{"compound": "ordered K0.5Rb2.5AgBr2", "space_group": "No. 12", "system": "uniaxial strain ε = -0.75% along [100]", "method": "DFT-PBEsol", "average volume per atom [A^3/atom]": 41}